Computed values

We ran PET-OMat-S (machine-learned potential) on Fe3Cu [Pm-3m] and found that its formation energy is 0.1 eV/atom.

When MgLiAsO$_{4}$ [I$\bar{4}$, no. 82] is calculated with RPA@r²SCAN (remark: doubtful: it includes the strain energy of another functional's geometry), the formation energy is -2.2 eV/atom.

When AmI$_{2}$ [P2$_{1}$/c, no. 14] is calculated with EV93, the largest spin moment on one atom is 6.903 μB.

We ran r2SCAN on AuCd-type PtMo ((001)-plane biaxial strain: +3%, cell clamped out of plane) and found that its mean distance to the nearest neighbour is 2.811 Å, its shortest distance from Pt to its first shell of neighbours is 2.811 Å and its longest distance from Pt to its first shell of neighbours is 2.853 Å.